DFT results

| formula | symmetry | system | theory | net magnetic moment [μB/atom] |
|---|---|---|---|---|
| KNaNiF<sub>4</sub> (potassium sodium nickel fluoride) | Fmm2 | +2% biaxial strain parallel to (110) | PW91 | 0.00 |